According to r²SCAN, AlSiO4H (P2_1/c) (evaluated at temperature T = 600 K) has an upper cut-off frequency enclosing 50% of the integrated spectral thermal conductivity κ(ω) for 100 nm grains of 173 1/cm and an upper cut-off frequency enclosing 90% of the integrated spectral thermal conductivity κ(ω) for 100 nm grains of 491 1/cm. At the r²SCAN level, SrK2P4O12 (I-4) (evaluated at temperature T = 600 K) shows an upper cut-off frequency enclosing 50% of the integrated spectral thermal conductivity κ(ω) for 100 nm grains of 47 1/cm and an upper cut-off frequency enclosing 90% of the integrated spectral thermal conductivity κ(ω) for 100 nm grains of 518 1/cm. At the r²SCAN level, IrHfBiO6 (P-31c) (evaluated at temperature T = 600 K) shows an upper cut-off frequency enclosing 50% of the integrated spectral thermal conductivity κ(ω) for 100 nm grains of 47 1/cm and an upper cut-off frequency enclosing 90% of the integrated spectral thermal conductivity κ(ω) for 100 nm grains of 321 1/cm. At the r2SCAN+U level, Ba2Ni2ClF7 (P21/m) (at 300 K) shows an upper cut-off frequency enclosing 50% of the integrated spectral thermal conductivity κ(ω) for 100 nm grains of 51 1/cm and an upper cut-off frequency enclosing 90% of the integrated spectral thermal conductivity κ(ω) for 100 nm grains of 217 1/cm. According to r²SCAN, Cu3TaTeSe2S (Cm) (at 600 K) has an upper cut-off frequency enclosing 50% of the integrated spectral thermal conductivity κ(ω) for 100 nm grains of 39 1/cm and an upper cut-off frequency enclosing 90% of the integrated spectral thermal conductivity κ(ω) for 100 nm grains of 66 1/cm. According to r2SCAN+U, cerium orthoniobate (CeNbO4) (C2/c) (evaluated at temperature T = 600 K) has an upper cut-off frequency enclosing 50% of the integrated spectral thermal conductivity κ(ω) for 100 nm grains of 84 1/cm and an upper cut-off frequency enclosing 90% of the integrated spectral thermal conductivity κ(ω) for 100 nm grains of 432 1/cm. According to r²SCAN, Cu2MgSnSe4 (I-4) (at 300 K) has an upper cut-off frequency enclosing 50% of the integrated spectral thermal conductivity κ(ω) for 100 nm grains of 40 1/cm and an upper cut-off frequency enclosing 90% of the integrated spectral thermal conductivity κ(ω) for 100 nm grains of 81 1/cm. At the r²SCAN level, Zn2Ge3O8 (P4_332) (evaluated at temperature T = 600 K) shows an upper cut-off frequency enclosing 50% of the integrated spectral thermal conductivity κ(ω) for 100 nm grains of 62 1/cm and an upper cut-off frequency enclosing 90% of the integrated spectral thermal conductivity κ(ω) for 100 nm grains of 137 1/cm. According to r²SCAN, BaPtTeO6 (P312) (at 300 K) has an upper cut-off frequency enclosing 50% of the integrated spectral thermal conductivity κ(ω) for 100 nm grains of 79 1/cm and an upper cut-off frequency enclosing 90% of the integrated spectral thermal conductivity κ(ω) for 100 nm grains of 212 1/cm. At the r²SCAN level, CaNb2O11P2 (C2/c) (evaluated at temperature T = 300 K) shows an upper cut-off frequency enclosing 50% of the integrated spectral thermal conductivity κ(ω) for 100 nm grains of 83 1/cm and an upper cut-off frequency enclosing 90% of the integrated spectral thermal conductivity κ(ω) for 100 nm grains of 319 1/cm. According to r²SCAN, Ni3K2S4 (Fddd) (evaluated at temperature T = 300 K) has an upper cut-off frequency enclosing 50% of the integrated spectral thermal conductivity κ(ω) for 100 nm grains of 71 1/cm and an upper cut-off frequency enclosing 90% of the integrated spectral thermal conductivity κ(ω) for 100 nm grains of 186 1/cm. According to r²SCAN, huntite-type ytterbium aluminium borate (evaluated at temperature T = 600 K) has an upper cut-off frequency enclosing 50% of the integrated spectral thermal conductivity κ(ω) for 100 nm grains of 161 1/cm and an upper cut-off frequency enclosing 90% of the integrated spectral thermal conductivity κ(ω) for 100 nm grains of 420 1/cm. At the r2SCAN+U level, orthoferrite samarium ferrite (Pnma) (evaluated at temperature T = 300 K) shows an upper cut-off frequency enclosing 50% of the integrated spectral thermal conductivity κ(ω) for 100 nm grains of 76 1/cm and an upper cut-off frequency enclosing 90% of the integrated spectral thermal conductivity κ(ω) for 100 nm grains of 284 1/cm. According to r²SCAN, AlScMnS4 (Imma) (evaluated at temperature T = 600 K) has an upper cut-off frequency enclosing 50% of the integrated spectral thermal conductivity κ(ω) for 100 nm grains of 61 1/cm and an upper cut-off frequency enclosing 90% of the integrated spectral thermal conductivity κ(ω) for 100 nm grains of 227 1/cm. According to r2SCAN+rVV10, thorium(IV) selenide (ThSe2) (Pnma) (evaluated at temperature T = 300 K) has an upper cut-off frequency enclosing 50% of the integrated spectral thermal conductivity κ(ω) for 100 nm grains of 46 1/cm and an upper cut-off frequency enclosing 90% of the integrated spectral thermal conductivity κ(ω) for 100 nm grains of 142 1/cm. According to r2SCAN+rVV10, BiSr3As (Pmmn) (evaluated at temperature T = 300 K) has an upper cut-off frequency enclosing 50% of the integrated spectral thermal conductivity κ(ω) for 100 nm grains of 67 1/cm and an upper cut-off frequency enclosing 90% of the integrated spectral thermal conductivity κ(ω) for 100 nm grains of 133 1/cm.